Simulation summary

ωB97M-V//ωB97X-D3(BJ) predicts that the gas-phase dissociative electron attachment e⁻ + AsHBr2 → AsHBr + Br⁻ (remark: not checked against measurements) has a reaction threshold energy from thermochemistry at 0 K of -0.74 eV.
r2SCAN ΔSCF gives the (Cu_Zn + V_O) complex in ZnO (zinc oxide) (charge -1, atom: O with 3 Zn at 1.95 Å and 1 Cu at 2.16 Å, 2.2 Å from the defect) (remark: such values missed their lab check) an O 1s core-electron binding energy shift (ΔCEBE) relative to the pristine lattice of -0.91 eV, an initial-state contribution to the O 1s core-level shift relative to the perfect crystal of -0.75 eV and a screening contribution to the O 1s binding-energy shift with respect to the pristine crystal of -0.16 eV.
LC-ωPBE gives an As dangling bond with two Ga and one Al back bonds near the interface between Al2O3 and As-terminated GaAs(001) (1.0 Å into the GaAs from interface 2, the lower As-terminated (001) face of GaAs against Al2O3, total charge 0, reaction: As• + H2 → As-H + H) (remark: one path at one site in one model; the released atom ends up bonded, not free; not checked against measurements) an energy of the initial state relative to the neutral passivated site alone and a free H atom of -1.30 eV and an energy of the transition state relative to the neutral passivated site alone and a free H atom of -0.49 eV.
HSE06 ΔSCF on r2SCAN+rVV10 geometries gives an O atom (in C6H15O3Si; bonded to C and Si; accepting an H bond from O; one of 3 alike) of the adsorbed product of the step O-H* + Si(OEt)4 → O-Si(OEt)3* + EtOH on hydroxylated α-Al2O3 (0001) facet with bridge-bonded OH at a surface concentration of 15.3/nm² (coverage 0.73 per nm²) (remark: not checked against measurements; the product may have lower forms) an O 1s CLS (ref. O bonded to C and Si in Si(OEt)4 gas) of -0.72 eV.
LAK on r2SCAN geometries predicts that an H atom (neighbours In at 1.88 Å (which has 5 O), In at 1.93 Å (5 O); nearest O at 2.80 and 2.83 Å) at an O vacancy holding one H (charge 0; as H on metal; the missing O was bonded to 2 In and 1 Ga; nearest metals In at 1.9 Å, In at 2.0 Å, Ga at 2.7 Å, In at 3.4 Å and In at 3.6 Å) in a-InGaO (In:Ga = 2:1) (remark: a learned potential made the glass; it may ionize in a larger cell; this form is never the stable one in HSE06) has a s-projected atomic spin population (PAW sphere) of 0.006 electrons.
HSE06 on r2SCAN geometries predicts that a Ga atom (bonded to 4 O at 1.79 to 1.89 Å) in a-InGaZnO (In:Ga:Zn = 1:1:2) (defect-free, quenched sample 2) (remark: such values missed their lab check; a learned potential made the glass; the sign means little, as η is near 1) has a C_Q(⁷¹Ga) of -17.5 MHz.
r2SCAN on r2SCAN+rVV10 geometries gives a Si atom (in C6H15O3Si; bonded to 3 O, and to O of the surface) of the adsorbed product of the step O-H* + Si(OEt)4 → O-Si(OEt)3* + EtOH on amorphous SiO2 with a surface OH density of 4.1 nm⁻² (coverage 0.69 per nm²) (remark: one small patch, and a learned potential made the glass; the surface is metastable, as it has a lower form; the product may have lower forms) a Si Bader charge (ground state) of 3.21 e, a net Bader charge of the core-ionized silicon atom, core-hole charge included of 3.44 e and a core-hole-induced increase in the adsorbate's Bader electron count (overestimates CT) of 0.20.
DLPNO-CCSD(T)/CBS//B3LYP-D4 plus ωB97M-V/SMD solvation predicts that the cleavage of the Si–N bond by aqueous F⁻ in the Si(CH3)(OH)2-NHSiH3 cluster model of SiCN (3 further explicit waters, etchant at 1 mol/L, associative path) (remark: this method missed its lab check; the change with temperature is unreliable; ωB97M-V's Si-N barriers are far below those from measured etch rates) has a per-bond log10 TST rate (rate in s⁻¹) for 1 M etchant at T = 80 °C of -1.1.